Calculated properties

compound; symmetry; functional; result
monoclinic NaVAsO7C; P2_1; r2SCAN+U; "average Bader volume per Na atom 9.4 Å3; average Bader volume per V atom 7.1 Å3; average Bader volume per C atom 3.5 Å3; average Bader volume per As atom 7.7 Å3; average Bader volume per O atom 16.4 Å3"
FrAu2As; Cmcm; r2SCAN+rVV10; "average Bader volume per Fr atom 41.4 Å3; average Bader volume per Au atom 33.1 Å3; average Bader volume per As atom 24.0 Å3"
Li4ZrNbTe2O12; P1; r2SCAN meta-GGA; "average Bader volume per Li atom 3.1 Å3; average Bader volume per Zr atom 10.0 Å3; average Bader volume per Nb atom 9.3 Å3; average Bader volume per Te atom 9.4 Å3; average Bader volume per O atom 13.7 Å3"
cubic SnAgCu; F-43m; r2SCAN meta-GGA; "average Bader volume per Cu atom 14.2 Å3; average Bader volume per Ag atom 20.2 Å3; average Bader volume per Sn atom 23.0 Å3"
V2Br5Cl; P1; r2SCAN+U+rVV10; "average Bader volume per V atom 9.9 Å3; average Bader volume per Br atom 34.4 Å3; average Bader volume per Cl atom 29.9 Å3"
orthorhombic PaCrO4; Pbcn; r2SCAN+U; "average Bader volume per Cr atom 7.6 Å3; average Bader volume per Pa atom 15.7 Å3; average Bader volume per O atom 12.9 Å3"
rhombohedral InPd2RuSc4; R-3m; r2SCAN meta-GGA; "average Bader volume per Sc atom 11.1 Å3; average Bader volume per Ru atom 26.2 Å3; average Bader volume per Pd atom 25.4 Å3; average Bader volume per In atom 27.0 Å3"
orthorhombic SnZn2Ba2; Cmmm; r2SCAN meta-GGA; "average Bader volume per Ba atom 28.8 Å3; average Bader volume per Zn atom 27.2 Å3; average Bader volume per Sn atom 43.8 Å3"
triclinic C14H40Si6; P-1; r2SCAN+rVV10; "average Bader volume per Si atom 4.8 Å3; average Bader volume per C atom 14.7 Å3; average Bader volume per H atom 7.5 Å3"
La3ZrO; Pm-3m; r2SCAN+rVV10; "average Bader volume per La atom 27.2 Å3; average Bader volume per Zr atom 36.1 Å3; average Bader volume per O atom 12.1 Å3"
hexagonal Ta3GeB2; P6_3/mmc; r2SCAN meta-GGA; "average Bader volume per Ta atom 13.1 Å3; average Bader volume per Ge atom 19.4 Å3; average Bader volume per B atom 12.0 Å3"
hexagonal V2Nb; P6_3/mmc; r2SCAN meta-GGA; "average Bader volume per Nb atom 17.2 Å3; average Bader volume per V atom 14.0 Å3"